DFT results

- Sn2SiGe4C [Pm]: HSE06 N(E) within ~0.4 eV of E$_{F}$ 0.080 states/eV per atom
- Zr$_{3}$InN$_{2}$ [#194], point defect B$_{\mathrm{N}}$, 1-in-12 replacement: GAM (remark: doubtful: it includes the strain energy of another functional's geometry) energy of substitution 1.27 eV